DFT results

* saddle point of the gas-phase Si(OCH3)3(CH2CH2CH3) + Si(O)(OSiH3)3 → Si(OCH3)3(CH2CH2CH2) + Si(OH)(OSiH3)3 reaction, doublet path; second reactant: a molecular model of a non-bridging oxygen, which is an Si-O radical; surface modeled: silica: ωB97X-D3(BJ) C-H distance (breaking bond) 1.15 Å, C-H Mayer bond order (breaking bond) 0.80, O-H distance (forming bond) 1.53 Å, O-H Mayer bond order (forming bond) 0.17
* reaction Ru(Me-amd)2* → Ru(Me-amd)* + Me-amd* on Ru(10-15), Me-amd: N,N'-dimethylacetamidinate: r²SCAN+rVV10//rev-vdW-DF2 (remark: this method puts whole depositions too far uphill) reaction energy (each species adsorbed separately) -0.53 eV